DFT results

At the transition-state theory on r2SCAN+rVV10 level, the reaction O-[C6H11]* + Hf(NMe2)4 → O-Hf(NMe2)3* + [C6H11]NMe2 (Hf(NMe2)4 = tetrakis(dimethylamido)hafnium) at a full inhibitor layer of 3-hexyne (bound by hexyne + H* → C6H11*; 2.7 per nm²) on amorphous MoO₃ with an OH density of 4.1 nm⁻², as a model of native Mo oxide (10 Pa gas pressure, 1.46 nm² cell) (remark: not checked against measurements; a higher saddle may lie on the way; a structure isn't fully relaxed; from a constrained structure, not a true saddle; its electronic state is in doubt; one patch of a glass that a learned potential made; other bonds change too; the true top may be higher; with estimated vibrations) shows a base-10 logarithm of the reactive sticking coefficient, 250 °C of 0.0.

According to transition-state theory on optB88-vdW//r2SCAN+rVV10, the reaction [C5H7O2]* + Mo(C6H6)2 → [C5H7O2]Mo(C6H6)* + C6H6 at a full inhibitor layer of acetylacetone (enol) (bound by Hacac → C5H7O2* + ½ H2; 2.7 per nm²) on W(110) (clean surface) (10 Pa gas pressure, 1.48 nm² cell) (remark: not checked against measurements; a structure isn't fully relaxed; from a constrained structure, not a true saddle; with estimated vibrations) has a base-10 logarithm of the reactive sticking coefficient, 250 °C of -15.9.

At the transition-state theory on rev-vdW-DF2//r2SCAN+rVV10 level, the reaction AlHMe2 → AlHMe* + Me* (AlHMe2 = hydridodimethylaluminium) on Ru(0001) (clean surface) (10 Pa gas pressure, 1.01 nm² cell) (remark: this method missed its lab check on sticking probabilities; an upper limit; no saddle was found) shows a base-10 logarithm of the reactive sticking coefficient, 250 °C of 0.0.

According to transition-state theory on rev-vdW-DF2//r2SCAN+rVV10, the reaction N-H* + SiHCl3 → N-SiHCl2* + HCl on amorphous Si₃N₄ surface with 4.3 NH₂ nm⁻² and 4.3 NH nm⁻² (10 Pa gas pressure, 1.16 nm² cell) (remark: this method missed its lab check on sticking probabilities; a lower path may exist; an adduct forms first, over the path's highest saddle; its edge-sharing tetrahedra may be unusually reactive; one patch of a glass that a learned potential made; the slab has a lower form) has a base-10 logarithm of the reactive sticking coefficient, 250 °C of -4.3.

At the transition-state theory on r2SCAN+rVV10 level, the reaction [C4H9O3P]H* + Hf(NMe2)4 → [C4H9O3P]Hf(NMe2)3* + HNMe2 (Hf(NMe2)4 = tetrakis(dimethylamido)hafnium) at a full inhibitor layer of butylphosphonic acid (bound by BuPO3H2 → PC4H10O3* + H*; 2.8 per nm²) on wurtzite-structure (B4) CoO(0001) with 5.7 bridging OH per nm², standing in for the native oxide of cobalt (10 Pa gas pressure, 1.40 nm² cell) (remark: not checked against measurements; an upper limit; with estimated vibrations) shows a base-10 logarithm of the reactive sticking coefficient, 250 °C of 0.0.

At the transition-state theory on r2SCAN+rVV10 level, the reaction O-H* + Zr(NMe2)4 → O-Zr(NMe2)3* + HNMe2 (Zr(NMe2)4 = tetrakis(dimethylamido)zirconium) at a full inhibitor layer of butanethiol (bound by BuSH + OH* → C4H9S* + H2O; 3.0 per nm²) on hydroxylated monoclinic ZrO2(-111), with 4.5 bridging OH per nm² (1.33 nm² cell, gas at 10 Pa) (remark: not checked against measurements; an unconfirmed saddle; other bonds change too; the true top may be higher; with estimated vibrations) shows a base-10 logarithm of the reactive sticking coefficient, 250 °C of -3.1.

At the transition-state theory on rev-vdW-DF2//r2SCAN+rVV10 level, the reaction Mo(PhEt)2 → C16H19Mo* + H* (by C-H scission; Mo(PhEt)2 = bis(ethylbenzene)molybdenum) on bare (001) face of TiSi₂ in the C54 structure (Strukturbericht notation) (10 Pa gas pressure, 1.57 nm² cell) (remark: this method missed its lab check on sticking probabilities; a higher saddle may lie on the way; a structure isn't fully relaxed; crowded by its periodic images; the slab has a lower form) shows a base-10 logarithm of the reactive sticking coefficient, 250 °C of 0.0.

According to transition-state theory on rev-vdW-DF2//r2SCAN+rVV10, the reaction [C4H9S]* + MoCl5 → Cl* + [C4H9S]MoCl4 at a full inhibitor layer of butanethiol (bound by BuSH → C4H9S* + ½ H2; 5.9 per nm²), less one molecule per cell, on Cu(100) (clean surface) (10 Pa gas pressure, 1.01 nm² cell) (remark: not checked against measurements; from a constrained structure, not a true saddle; the reference layer relaxed to a lower form; the top may be a constrained point on the way into the layer; with estimated vibrations) has a base-10 logarithm of the reactive sticking coefficient, 400 °C of 0.0.

According to transition-state theory on optB88-vdW//r2SCAN+rVV10, the reaction [C4H9S]* + MoCl5 → Cl* + [C4H9S]MoCl4 at a full inhibitor layer of butanethiol (bound by BuSH → C4H9S* + ½ H2; 5.4 per nm²) on Pt(111) (clean surface) (10 Pa gas pressure, 1.67 nm² cell) (remark: not checked against measurements; a lower path may exist; each molecule is taken to wait as the bound ion; from a constrained structure, not a true saddle; the top may be a constrained point on the way into the layer; with estimated vibrations) has a base-10 logarithm of the reactive sticking coefficient, 400 °C of -13.9.

According to transition-state theory on rev-vdW-DF2//r2SCAN+rVV10, the reaction Ru(tmm)(CO)3 → Ru(tmm)(CO)2* + CO* (Ru(tmm)(CO)3 = tricarbonyl(trimethylenemethane)ruthenium) at a full inhibitor layer of phenylphosphonic acid (bound by PhPO3H2 → PC6H6O3* + ½ H2; 4.5 per nm²) on bare TiN(100) (1.78 nm² cell, gas at 10 Pa) (remark: not checked against measurements; from a constrained structure, not a true saddle; with estimated vibrations) has a base-10 logarithm of the reactive sticking coefficient, 250 °C of -47.8.

According to transition-state theory on HSE06-D3(BJ)//r2SCAN+rVV10, the reaction O-H* + WCl5 → O-WCl4* + HCl at a full inhibitor layer of acetylacetone (enol) (bound by Hacac + OH* → C5H7O2* + H2O; 3.6 per nm²), less one molecule per cell, on a-Al₂O₃ slab with 7.2 surface OH per nm² (10 Pa gas pressure, 1.11 nm² cell) (remark: not checked against measurements; from a constrained structure, not a true saddle; one patch of a glass that a learned potential made; the slab has a lower form; the top may be a constrained point on the way into the layer; with estimated vibrations) has a base-10 logarithm of the reactive sticking coefficient, 400 °C of -0.2.

At the transition-state theory on r2SCAN+rVV10 level, the reaction O-H* + Hf(NEtMe)4 → O-Hf(NEtMe)3* + HNEtMe (Hf(NEtMe)4 = tetrakis(ethylmethylamido)hafnium) on amorphous HfO2 with 6.7 OH per nm² (1.19 nm² cell, gas at 10 Pa) (remark: this method missed its lab check on sticking probabilities; an upper limit; one patch of a glass that a learned potential made) shows a base-10 logarithm of the reactive sticking coefficient, 250 °C of 0.0.